Computed values

We ran MGGAC on a sheet of AgHS [Aem2] (1 layer) and found that its IP is 5.82 eV.
When rhombohedral Ga3AlIr4Ba8 [No. 160] is calculated with PBEsol, the density of electronic states g(E) within roughly 0.4 eV on either side of the Fermi level is 0.928 states/eV per atom, the G_VRH is 4.51 GPa, the Hill-averaged Young's modulus is 12.51 GPa, the second-order elastic constant C11 is 45.85 GPa, the second-order elastic constant C12 is 33.93 GPa and the second-order elastic constant C13 is 5.90 GPa.
When tetragonal PdNbTa (100) [No. 129] (8.2 Å thin film) is calculated with HSE06, the WF is 3.82 eV.
When the (11-20) surface of YAlCO [P63mc] (6.9 Å film) is calculated with BEEF-vdW, the conduction band minimum below the vacuum level is 2.47 eV.
When gamma-PbCsI3 (010) [No. 62] (9.5 Å thin film) is calculated with SevenNet-0 (machine-learned potential), the specific surface energy is 0.09 J/m^2.
We ran r²SCAN+D4 on N_O (4-fold site) in monoclinic ThLi2Rb2O4 [No. 12] (sublattice concentration 1/16) and found that its total spin moment per cell is 1 Bohr magnetons and its largest atomic spin magnetic moment is 0.687 Bohr magnetons.
We ran HSE06 on rhombohedral Sn2Ge3SiN8 [No. 160] and found that its theoretical widest gap in the density of states around E_F is 2.813 eV and its theoretical HOMO-LUMO energy gap ΔE_HL is 2.813 eV.
When tetragonal PtTl2Cl4Br2 (101) [No. 139] (17.1 Å thin film) is calculated with r²SCAN, the theoretical energy band gap is 1.62 eV.
We ran r²SCAN+rVV10 on tetragonal VFr2OF5 (100) [No. 107] (12.7 Å thin film) and found that its theoretical lowest direct band-gap energy E_dir is 3.075 eV.
We ran PBEsol on Vac_O (q = 0) (3-fold site) in rhombohedral TiIn2ZnO6 [No. 146] (40 atoms per supercell, pure elements as reference) and found that its ΔE_f is 4.36 eV.
We ran r²SCAN+rVV10 on Ir_Co in cubic TaCoSr2O6 [No. 225] (sublattice concentration 1/4) and found that its total spin moment per cell is 12 Bohr magnetons and its largest atomic spin magnetic moment is 3.019 Bohr magnetons.
When Hg_Se (q = 0) (site 2 of 2) in trigonal Hg3SeTe2 [No. 156] (36-atom simulation cell) is calculated with PBEsol, the theoretical HOMO-LUMO energy gap ΔE_HL is 0.000 eV.